Computed values

Within PBEsol on r2SCAN geometries, Sn migration by the interstitial mechanism in TaN in P-6m2 (remark: not checked against measurements) is found to have a relative energy of the true interstitial configuration, referenced to the most stable configuration with the atom on a host site of 1.83 eV.